At the hybrid DFT (HSE06) level, a (001) film of CsAuTe (about 14 Å thick, with K for the outermost Cs) shows a calculated minimum direct band gap of 1.793 eV.
At the TASK level, an atomically thin sheet of rhombohedral PdNa2Cl6 (space group R-3, rhombohedral) (1 layer) shows a calculated minimum direct band gap of 2.329 eV.